{"formula": "ZrS2Br2", "case": "two-dimensional crystal", "xc": "r2SCAN", "ionization potential [eV]": 6.4}
{"formula": "Cd3Zn2S3Te2 (010) surface", "sg": "Cm", "case": "8.3 Å thin film", "xc": "r2SCAN", "ionization potential [eV]": 5.9}